crystal  space group  system  theory  remark  result
3R-moly disulfide  R3m  C interstitial defect ($\mathrm{C_{i}}$)  r2SCAN+rVV10  -  Q$_{Bader}$(C), q = 0 -1.12 e
α-SnO  P4/nmm  interstitial C  r2SCAN+rVV10  -  Q$_{Bader}$(C), q = -2 -1.62 e
ordered Hf$_{0.5}$Zr$_{0.5}$O$_{2}$  Cmmm  C at the Hf position ($\mathrm{C_{Hf}}$)  r2SCAN  -  Q$_{Bader}$(C), q = +4 2.32 e; Q$_{Bader}$(C), q = 0 2.34 e; Q$_{Bader}$(C), q = -2 1.25 e
ceria (ceric oxide)  -  C at the Ce position ($\mathrm{C_{Ce}}$)  r2SCAN  -  Q$_{Bader}$(C), q = +4 2.33 e; Q$_{Bader}$(C), q = 0 2.33 e
C on O's site in a stack of amorphous HfO$_{2}$ between TiN(001) electrodes with 5.2 more O per nm²  -  in the electrode's outer plane at interface 1, at a site bonded to 1 Hf + 1 Ti, 8.6×10¹³ per cm²  PBEsol  one site in one model; the defect moves or rebonds away from this site  Bader partial charge of C -0.78 e
trigonal yttrium oxide fluoride  -  C at the F position ($\mathrm{C_{F}}$)  r2SCAN  -  Q$_{Bader}$(C), q = +5 2.29 e; Q$_{Bader}$(C), q = +3 1.04 e; Q$_{Bader}$(C), q = +1 -0.18 e; Q$_{Bader}$(C), q = -1 -1.28 e; Q$_{Bader}$(C), q = -2 -1.72 e; Q$_{Bader}$(C), q = -3 -2.10 e
B-Nb2O5  C2/c  C on O's site, on the 8f site with 2 Nb neighbours at a mean 1.94 Å  r2SCAN  -  Q$_{Bader}$(C), q = +6 2.39 e; Q$_{Bader}$(C), q = +1 0.20 e; Q$_{Bader}$(C), q = -2 -1.16 e
diarsenic triselenide  C2/m  C at the Se position ($\mathrm{C_{Se}}$), on the 4i site with 3 As neighbours at a mean 2.64 Å  r2SCAN+rVV10  -  Q$_{Bader}$(C), q = 0 -0.97 e; Q$_{Bader}$(C), q = -2 -1.18 e; Q$_{Bader}$(C), q = -4 -1.20 e
C on O's site in a stack of amorphous Al2O3 between Mo(110) electrodes  -  in the electrode's outer plane at interface 1, at a site bonded to 1 Al + 3 Mo, 8.9×10¹³ per cm²  HSE06  one site in one model; the defect moves or rebonds away from this site  Bader partial charge of C -1.45 e
tetragonal perovskite barium metatitanate  -  C at the O position ($\mathrm{C_{O}}$), on the 2c site with 2 Ti neighbours at a mean 1.99 Å  r2SCAN  the perfect host is probably unstable at 0 K  Q$_{Bader}$(C), q = +4 1.15 e; Q$_{Bader}$(C), q = 0 -1.06 e; Q$_{Bader}$(C), q = -1 -1.33 e; Q$_{Bader}$(C), q = -2 -1.55 e
ZrO2  Pca21  interstitial C  r2SCAN  -  Q$_{Bader}$(C), q = +4 2.30 e; Q$_{Bader}$(C), q = +2 1.14 e; Q$_{Bader}$(C), q = 0 0.08 e; Q$_{Bader}$(C), q = -1 -0.38 e; Q$_{Bader}$(C), q = -2 -0.84 e
cubic aluminium arsenide  -  C at the Al position ($\mathrm{C_{Al}}$)  r2SCAN  -  Q$_{Bader}$(C), q = +1 -0.76 e; Q$_{Bader}$(C), q = 0 -0.68 e; Q$_{Bader}$(C), q = -1 -0.57 e